Relaxed structures from a DFT study of the recoil ejection of AlF from the surface of a rearranged form of amorphous Al2O3 with OH, then modified (OH replaced by F: 3.6 per nm²)

They can include metastable forms, forms that only their symmetry keeps from distorting, and reference structures, such as a clean host or a free molecule. Many lattices were held, and may come from another functional. Learned potentials proposed many of the starting structures, and made any amorphous part.

A slab (36 Al, 4 F, 10 H and 57 O atoms), relaxed in r2SCAN with the first 52 atoms held:
107
Lattice="10.3634 0 0 -0.0736 10.699 0 0 0 24.5" pbc="T T F"
H 0.559 4.656 2
H 9.607 0.713 2.198
H 5.632 10.403 2.731
O 0.467 5.129 2.829
O 9.748 10.666 2.761
H 9.216 6.821 3.071
O 5.081 10.394 3.52
H 5.85 3.325 3.611
H 1.074 0.032 3.696
O 8.667 6.339 3.703
O 9.895 2.857 3.856
O 7.309 9.059 3.923
O 7.394 1.112 4.008
O 5.21 2.731 4.013
O 2.407 3.369 4.13
Al 9.449 4.684 4.081
Al 1.776 5.05 4.104
O 2.843 6.349 4.106
Al 8.641 10.293 4.097
O 1.708 0.529 4.281
Al 1.059 2.227 4.485
Al 5.694 1.061 4.626
O 7.882 4.029 4.639
O 9.609 8.793 4.656
Al 8.473 2.212 4.85
Al 5.698 9.097 4.78
Al 8.071 7.672 4.858
O 3.776 9.044 5.201
Al 3.864 3.176 5.336
O 0.419 4.942 5.326
O 9.387 0.712 5.424
Al 3.141 7.388 5.432
O 4.031 1.361 5.509
O 6.329 7.542 5.528
Al 2.936 10.63 5.5
O 5.972 10.427 5.972
Al 6.879 4.149 6.114
O 0.801 2.328 6.245
O 5.134 4.168 6.174
Al 10.305 8.272 6.16
O 1.593 7.613 6.329
O 9.011 7.104 6.36
O 7.605 2.534 6.503
O 2.728 4.054 6.619
Al 0.226 0.58 6.739
O 4.096 6.629 6.674
Al 0.954 4.024 6.781
O 1.936 10.629 6.955
O 7.274 5.504 7.122
Al 5.875 6.843 7.183
O 9.971 9.604 7.252
Al 4.009 4.947 7.604
Al 5.996 10.052 7.669
O 9.952 4.467 7.816
Al 8.938 5.984 7.765
Al 1.738 7.165 8.041
Al 7.994 1.795 8.059
O 9.742 1.334 8.162
O 6.264 8.373 8.214
O 7.581 0.06 8.299
O 0.049 7.03 8.521
Al 2.71 10.268 8.505
O 2.472 5.67 8.585
O 5.202 5.946 8.608
O 4.504 10.477 8.579
Al 9.134 9.969 8.779
O 4.283 3.529 8.877
O 2.414 8.559 8.898
O 1.381 3.257 9.268
O 2.164 0.957 9.416
O 7.211 2.586 9.451
Al 0.446 1.597 9.623
Al 10.155 4.267 9.602
O 8.614 5.59 9.601
Al 3.032 2.536 9.706
O 8.648 8.512 9.711
Al 6.92 8.481 9.903
Al 5.593 3.096 10.124
O 10.13 10.637 10.114
Al 2.257 5.229 10.294
Al 5.021 6.15 10.292
Al 9.904 7.051 10.304
O 9.671 2.751 10.433
Al 4.671 10.687 10.433
O 4.47 1.704 10.516
O 0.582 5.498 10.636
Al 2.578 8.243 10.686
O 6.323 10.007 10.698
O 6.385 7.126 10.831
O 5.889 4.723 10.864
O 3.361 6.592 10.862
Al 8.057 2.523 11.15
Al 7.522 5.64 11.068
O 0.832 8.216 11.086
O 3.586 9.549 11.073
O 2.878 3.788 11.164
H 7.021 10.555 11.155
Al 0.045 9.754 11.62
F 8.245 0.899 11.671
F 6.395 2.483 11.763
O 8.824 6.732 11.802
H 3.458 3.787 11.933
O 8.202 4.179 11.986
H 9.085 4.417 12.307
H 8.695 7.531 12.345
F 1.128 0.045 12.501
F 9.074 9.228 12.517
